| compound | functional | remark | segregation energy from its most stable site in bulk Au (negative if bound) [eV] |
|---|---|---|---|
| intergranular diffusion of Pd along the Σ9 (221)[1-10] symmetric tilt boundary in fcc Au | r²SCAN | this method missed its lab check | 0.04 |